DFT results

Task: estimate the HISS result for Sc4TiO4 (space group I4/m).
Answer: calculated E_g 0.00 eV

Q: What does PET-OMat-S (machine-learned potential) give for trigonal Cd₃S₂Se (space group P31m)?
A: The Tr(κ_L)/3 at 300 K is 8.692 W/mK, the in-plane (⊥ c) lattice thermal conductivity at 300 K is 8.284 W/mK, the c-axis lattice thermal conductivity at 300 K is 9.508 W/mK and the isotropic average of the lattice thermal conductivity tensor at 300 K in the absence of isotopic disorder is 8.909 W/mK.

Task: estimate the r2SCAN result for Ta3NbAs4 (space group C2).
Answer: polycrystalline transverse sound velocity 3.019 km/s and Debye temperature Θ_D from the average sound velocity 385.6 K

Q: What does PBEsol give for orthorhombic TaV₂W₂Mo (space group Amm2) (in the TaNb₂W₂Mo lattice)?
A: The resistivity ρ at 300 K is 15.8 μΩ·cm.